| formula | case | theory | calculated band gap [eV] |
|---|---|---|---|
| NiCl2 | sheet, on the lattice of ZnCl2 | HSE06 | 4.23 |